Calculated properties

Within r2SCAN+D3(BJ), Na₂TeI₆ (P3̄1m) is found to have a minimum optical phonon frequency ω_min at the Γ point (imaginary modes negative) of 22.44 cm^-1. Within r²SCAN, CuAg₂Mo (I4/mmm) is found to have a density of states N(E) averaged over approximately E_F ± 0.2 eV of 0.977 states/eV per atom, an average electron speed at the Fermi level of 2.413 10⁵ m/s, a VRH shear modulus G of 46.55 GPa, a Young's modulus (Voigt–Reuss–Hill average) of 127.2 GPa, a stiffness matrix element C11 of 183.2 GPa and a stiffness matrix element C12 of 148.1 GPa.